DFT results

a-InZnO (In:Zn = 2:1), In atom (bonded to 5 O; 3.19 Å from the defect) at interstitial H (charge -1; as a hydroxyl; nearest metals Zn at 2.4 Å, In at 2.8 Å, In at 2.9 Å, In at 3.0 Å and In at 3.1 Å)
functional: HSE06 on r2SCAN geometries
remark: such values missed their lab check, which had only other elements; a learned potential made the glass; metals trap two of the electrons, and in HSE06 such forms are almost never as stable as charge +1
quadrupole coupling C_Q of ¹¹⁵In: 128 MHz

a-InGaO (In:Ga = 2:1), In atom (bonded to 6 O; 3.41 Å from the defect) at interstitial H (charge -1; as H on metal; nearest metals In at 1.8 Å, In at 2.0 Å, In at 3.0 Å, In at 3.4 Å and Ga at 3.5 Å)
functional: r²SCAN
remark: such values missed their lab check, which had only other elements; a learned potential made the glass; usually not the lowest form at this charge; includes a lasting rearrangement of the glass
quadrupole coupling C_Q of ¹¹⁵In: -165 MHz
field-gradient asymmetry η: 0.35